DFT results

r2SCAN+rVV10 predicts that C9H7NO4 (space group P21, #4) has a distance to the next valence band of 0.00 eV.
r2SCAN gives Ba3Y2O5Br2 (space group I4/mmm) a distance to the next valence band of 0.00 eV.
r2SCAN+rVV10 gives As2Se2S (space group P-1) a distance to the next valence band of 0.01 eV.
r2SCAN gives Cu2SeSiTe2 (space group Cmc21, #36) a distance to the next valence band of 0.25 eV.
r2SCAN+rVV10 gives C10H14N4S2 (space group P21/c, #14) a distance to the next valence band of 0.00 eV.
r2SCAN gives NaCd2InO4 (space group I-42m) a distance to the next valence band of 0.00 eV.
r2SCAN+rVV10 gives HPRbSe3 (space group C2/m, #12) a distance to the next valence band of 0.23 eV.
r2SCAN predicts that F4O2Rb2U (space group C2/m, #12) has a distance to the next valence band of 0.81 eV.
r2SCAN predicts that F6LiNaPt (space group P-31c, #163) has a distance to the next valence band of 0.00 eV.
r2SCAN+rVV10 predicts that Br8CaPb3 (space group R-3m, #166) has a distance to the next valence band of 0.07 eV.
r2SCAN gives Li2Ca2P6O18·8H2O (space group P-1, #2) a distance to the next valence band of 0.00 eV.
r2SCAN gives BaBe2CdCl8 (space group R-3, #148) a distance to the next valence band of 0.00 eV.
r2SCAN+rVV10 predicts that Br4HK5 (space group I4/mmm, #139) has a distance to the next valence band of 1.70 eV.
r2SCAN+rVV10 predicts that BiKRb2 (space group P63/mmc, #194) has a distance to the next valence band of 0.00 eV.
r2SCAN predicts that N6Nd2Pm3Pr (space group C2/m, #12) has a distance to the next valence band of 0.00 eV.
r2SCAN predicts that AsNa3S4 (space group P-421c, #114) has a distance to the next valence band of 0.00 eV.